First-principles data

When P on N's site in β-Si3N4 (P63/m) (6h N site, neutral, P relaxed off the site, 1e20 defects/cm³, averaged over directions) is calculated with HSE06 (partly with r2SCAN force constants) + T-matrix and Boltzmann transport (remark: the same calculation in r2SCAN missed its lab check; may not be converged in the phonon mesh; this method makes the pure crystal's conductivity far too high), the increase in thermal resistivity at room temperature is 4.8 m K/kW.